Calculations on MgZn$_2$O$_3$ (P$\bar{3}$m1) with DFT (r2SCAN) yield a lattice constant a of 3.008 Å, a c of 7.350 Å, a density of 5.853 g/cm³, a mean NN distance of 2.117 Å and a min. NN distance for Zn of 2.135 Å.
Calculations on TaW$_2$C$_2$ (C2/m) with DFT (PBEsol) yield a lattice constant a of 5.266 Å, a b-axis length of 3.038 Å, a c of 7.555 Å, a density of 16.17 g/cm³, a mean NN distance of 2.132 Å and a mean Ta–neighbor distance (6 nearest neighbors) of 2.205 Å.
With DFT (r2SCAN), we obtain for ordered AlP$_{0.75}$As$_{0.25}$ (Amm2) (ε$_{biax}$ = -4.5% in the (010) plane) a lattice constant a of 3.731 Å, a b-axis length of 8.062 Å, a c of 10.54 Å, a density of 2.888 g/cm³, a mean NN distance of 2.325 Å and a shortest center-to-vertex distance in the Al coordination polyhedron of 2.313 Å.
Calculations on La$_3$Zn$_2$ (I4/mmm) with DFT (PBEsol) yield a lattice constant a of 3.748 Å, a c of 19.04 Å, a density of 6.800 g/cm³ and a mean NN distance of 3.154 Å.
Calculations on Tl2CdZnF6 (P4/mmm) (+1.2% biaxial strain in the (001) plane) with DFT (r2SCAN) yield a lattice constant a of 4.351 Å, a c of 8.381 Å, a density of 7.331 g/cm³, a mean NN distance of 2.254 Å, a shortest center-to-vertex distance in the F coordination polyhedron of 1.928 Å and a longest F bond length in the first coordination shell of 2.176 Å.
Calculations on Sr3PbSe4 (P4/mmm) with DFT (r2SCAN) yield a lattice constant a of 4.418 Å, a c of 12.52 Å, a density of 5.340 g/cm³, a mean NN distance of 3.115 Å, a shortest center-to-vertex distance in the Sr coordination polyhedron of 3.104 Å and a longest Sr bond length in the first coordination shell of 3.157 Å.
With DFT (r2SCAN), we obtain for PbSi5 (C2/m) (+1.2% biaxial strain in the (001) plane) a lattice constant a of 17.83 Å, a b-axis length of 4.045 Å, a c of 7.970 Å, a density of 4.128 g/cm³, a mean NN distance of 2.406 Å and a shortest center-to-vertex distance in the Pb coordination polyhedron of 2.629 Å.
Experimentally, TiAl3 (I4/mmm) has a = 3.846, c = 8.594 Å (D0_22) and a density of 3.4 g/cm³. With DFT (r2SCAN), we obtain for D022 titanium trialuminide a lattice constant a of 3.823 Å, a c of 8.566 Å, a density of 3.417 g/cm³ and a mean NN distance of 2.703 Å.
Calculations on In2Ga3Sb5 (I-4m2) with DFT (r2SCAN) yield a lattice constant a of 4.455 Å, a c of 31.56 Å, a density of 5.554 g/cm³ and a mean NN distance of 2.717 Å.
Experimentally, SiSSe (phase not stated) at ambient pressure has a density of 2.67 g/cm³ (orthorhombic, shock-synthesised, X-ray density). With HSE06+D3, we obtain for SiSSe (C2/m) (at p = 3 GPa) a lattice constant a of 10.80 Å, a b-axis length of 5.588 Å, a c of 5.288 Å, a density of 3.316 g/cm³, a mean NN distance of 2.164 Å and a shortest center-to-vertex distance in the Si coordination polyhedron of 2.118 Å.
Calculations on Zr$_2$Se (P4/nmm) with DFT (r2SCAN) yield a lattice constant a of 3.781 Å, a c of 9.059 Å, a density of 6.705 g/cm³ and a mean NN distance of 2.796 Å.
With DFT (r2SCAN), we obtain for Rb$_4$AuI$_3$ (Cmmm) a lattice constant a of 10.33 Å, a b-axis length of 14.61 Å, a c of 5.165 Å, a density of 3.918 g/cm³, a mean NN distance of 3.620 Å and a shortest center-to-vertex distance in the Au coordination polyhedron of 3.585 Å.